CaSn2Sb (calcium tin antimonide) (space group P4/mmm) was studied in r2SCAN+rVV10, where its total DOS at the Fermi energy calculated with SOC equals 0.50 per eV per atom.
Within r2SCAN meta-GGA, intermetallic Ca8Mg2Rh (space group C2/m) is found to have a computed E_gap of 0.00 eV.
Within r2SCAN+rVV10, Sr2CePaP4 (strontium cerium protactinium phosphide) (space group P2/m) is found to have a ΔH_f of -1.51 eV/atom.
Within r2SCAN+rVV10, TlNpSnSe3 (thallium neptunium tin selenide) (space group P21/m) is found to have a fully spin-polarised energy range at the top of the valence band of 0.41 eV and an absolute difference between majority- and minority-spin CBM energies of 0.02 eV.
Ba5SnCl5 (barium tin chloride) (space group C2/m) was studied in r2SCAN+rVV10, where its total DOS at the Fermi energy calculated with SOC equals 0.29 per eV per atom.
BaAgScS3 (barium silver scandium sulfide) (space group P21/m) was studied in r2SCAN shifted to the HSE06 gap, where its computed absorption onset relative to the band gap equals 0.82 eV, its E_onset (direct absorption, α = 10/μm) equals 3.35 eV, its optical absorption coefficient for vertical transitions at a wavelength of 589 nm equals 0.29 per μm and its ideal solar cell efficiency for a 0.5 μm thick absorber with direct absorption only equals 10.5 %.
Within r2SCAN meta-GGA, intermetallic Y2Co3 (space group Cmce) is found to have a net spin moment of 0.00 Bohr magnetons per atom.
Within r2SCAN+rVV10, La2MgCoSb (space group P4/mmm) is found to have a shortest Mg–Co distance of 2.47 angstrom, a shortest La–Co distance of 2.57 angstrom and a shortest La–Sb distance of 3.56 angstrom.
Cu2VS4 (copper vanadium sulfide) (space group P-42m) was studied in r2SCAN+rVV10, where its 11 component of the elastic stiffness tensor in Voigt notation equals 103 GPa, its 12 component of the elastic stiffness tensor in Voigt notation equals 13.9 GPa, its 13 component of the elastic stiffness tensor in Voigt notation equals 13.7 GPa, its 33 component of the elastic stiffness tensor in Voigt notation equals 25.6 GPa, its 44 component of the elastic stiffness tensor in Voigt notation equals 3.5 GPa and its 66 component of the elastic stiffness tensor in Voigt notation equals 21.0 GPa.
Within r2SCAN meta-GGA, intermetallic Ca2YAu (space group P4mm) is found to have an electronic density of states at the Fermi level N(E_F) of 0.69 per eV per atom.
Within r2SCAN meta-GGA, intermetallic Ba2Ag2Sn (space group C2/c) is found to have a ρ × λ (worst axis) of 337 ×10⁻¹⁶ Ω m².
CsRbSb2Se4 (space group C2) was studied in r2SCAN+rVV10, where its volume per atom equals 37.7 Å^3/atom.
PbB12H12 (space group P31c) was studied in r2SCAN meta-GGA, where its shortest B–H distance equals 1.19 angstrom and its shortest Pb–H distance equals 2.57 angstrom.
MgMnV(PO4)2F2 (space group P1) was studied in r2SCAN+U, where its mean Mg Bader volume equals 5.1 Å3, its mean Mn Bader volume equals 9.7 Å3, its mean V Bader volume equals 6.9 Å3, its mean P Bader volume equals 2.8 Å3, its mean O Bader volume equals 15.6 Å3 and its mean F Bader volume equals 14.3 Å3.
Within r2SCAN+rVV10, CsMgScTe3 (cesium magnesium scandium telluride) (space group Cmcm) is found to have a magnitude of e²qQ/h at the Mg site of 3.24 MHz, a highest Mg NQR frequency of 0.956 MHz, a Sc-site V_zz of 1.90 ×10²¹ V/m², a Sc-site field-gradient asymmetry parameter of 0.05, a magnitude of e²qQ/h at the Sc site of 10.1 MHz and a highest Sc NQR frequency of 2.17 MHz.
intermetallic NiAl2 (space group I4/mcm) was studied in r2SCAN meta-GGA, where its Ni-site V_zz equals -3.01 ×10²¹ V/m², its Ni-site field-gradient asymmetry parameter equals 0.00, its magnitude of e²qQ/h at the Ni site equals 11.8 MHz, its highest Ni NQR frequency equals 5.90 MHz, its Al-site V_zz equals -2.58 ×10²¹ V/m² and its Al-site field-gradient asymmetry parameter equals 0.69.